Computed values

P for Si in plane 1 (site 1, with 2 Ge and 2 Si as neighbours) at a contact of amorphous Ti0.50(Si,Ge)0.50 on Si0.5Ge0.5, sample 11 | r²SCAN (VASP, relaxed) | segregation energy from the bulk -0.534 eV | shift of the electron barrier -0.305 eV | volume added by the dopant -0.603 Å³
Sb for Ge in plane 2 (site 4, with 4 Ge as neighbours) at a contact of amorphous Ti0.50(Si,Ge)0.50 on Si0.5Ge0.5, sample 15 | r²SCAN (VASP, relaxed, force limit: 0.01, spin orbit: False) | segregation energy from the bulk -0.969 eV | shift of the electron barrier -0.570 eV | volume added by the dopant 6.42 Å³
amorphous Ti<sub>0.50</sub>(Si,Ge)0.50 contact to Si<sub>0.5</sub>Ge<sub>0.5</sub> with Si replaced by As at film site 7 (neighbouring atoms 7 Ti, 2 Ge and 1 Si, wide sample 3) | HSE06 (our DFT code, unrelaxed) | segregation energy from the bulk -1.05 eV | shift of the electron barrier -0.0404 eV
Si-site S at the junction of amorphous Ti<sub>0.50</sub>(Si,Ge)0.50 with Si<sub>0.5</sub>Ge<sub>0.5</sub> (sample no. 10, layer 2, site no. 1, local environment: 3 Ge, 1 Si) | r²SCAN (our DFT code, unrelaxed) | segregation energy from the bulk -1.33 eV | shift of the electron barrier -0.308 eV